DFT results

Q: What does PBEsol give for the band of the antisymmetric deformation of CH3 bonded to C (mixed with the scissor of CH2 bonded to C and N; 4 modes per cell) at the reacting site after the step O-SiMe3* + SiH2(NEt2)2 → O-SiH2(NEt2)* + SiMe3(NEt2) (earlier: SiMe3(NMe2) binds at O-H and loses NMe2 as HNMe2) on α-cristobalite SiO2(101) with 4.9 single silanols per nm² (1.6 nm² cell) (remark: not checked against measurements; the product may have lower forms; rough, from few k-points)?
A: The absolute IR intensity A per cell (E ∥ surface, both directions summed) is 32 km/mol.

Task: estimate the HSE06 result for a defect pair of hafnium-site scandium and hafnium-site tungsten (Sc(Hf)–W(Hf)) in monoclinic hafnium dioxide in P2_1/c (charge -1, spin 1, about C1 symmetry, nucleus: Hf with 7 O at 2.04 to 2.25 Å, 3.42 Å from the atom with the most spin).
Answer: Voronoi atomic spin population ρ 0.006 electrons and d contribution to the site's PAW-sphere spin magnetisation 0.005 electrons